Computed values

PBEsol gives GaAlAs2 (P3m1) (+0.5% biaxial strain in the (0001) plane) a volume of 23 Å³ per atom. SOGGA gives Sn4SSeTe2 (R3m) (+3.6% biaxial strain in the (11-20) plane) a volume of 29 Å³ per atom. PET-OMAD-S (machine-learned potential) gives LaNiSb (F-43m) a volume of 23 Å³ per atom. r2SCAN gives CaSrSe6 (P-4) a volume of 25 Å³ per atom. r2SCAN gives vacancy-ordered double perovskite cesium tin(IV) bromide (Fm-3m) a volume of 37 Å³ per atom. PBEsol gives Tl2Se5 (I4/m) a volume of 28 Å³ per atom. AM05 predicts that Nb3CrC4 (Pm-3m) has a volume of 11 Å³ per atom. LDA predicts that MgHfCu4 (F-43m) has a volume of 13 Å³ per atom. PBEsol predicts that Ta4SbAs7 (P1) has a volume of 18 Å³ per atom. r²SCAN+D3(BJ) gives V2NbSiC4 (P3m1) a volume of 12 Å³ per atom. HSE06 gives CaPdP (P63/mmc) a volume of 20 Å³ per atom. AM05 gives Al3W (P4/mmm) a volume of 15 Å³ per atom. HSE06 predicts that SrCs2F4 (I4/mmm) (under biaxial strain of +1% in the (001) plane) has a volume of 25 Å³ per atom. r²SCAN-L predicts that MgCd2HgSeTe3 (Cm) has a volume of 34 Å³ per atom. revPBE0 gives CuAg2AsO4 (I-4) a volume of 15 Å³ per atom. HSE06 predicts that AgNaSe (P63/mmc) has a volume of 23 Å³ per atom.